compound; space group; case; method; result
cubic InScCs₂F₆; Fm3̄m; -; SevenNet-0 (machine-learned potential); "G_Hill 11.62 GPa; Hill-averaged Young's modulus 31.46 GPa; c11 66.03 GPa; c12 20.76 GPa; c44 7.18 GPa; Voigt-Reuss-Hill Poisson ratio ν_VRH 0.354"
monoclinic PtIrSi₂; P2₁/m; (010) facet, 7.1 Å thick layer; PBEsol; workfunction 4.93 eV
thortveitite-type V₂Zn₂O₇; -; (110) facet, 10.1 Å thick layer; PBEsol; "average nearest-neighbor distance 1.769 Å; film thickness measured between the outermost atomic centers 9.311 Å; separation of the closest pair of atoms 1.707 Å"
hexagonal Ti₂OSSe; P6̄m2; neutral missing S atom (6-fold site), 30-atom host supercell; rev-vdW-DF2; density of electronic states g(E) within roughly 0.4 eV on either side of the Fermi level 0.731 states/eV per atom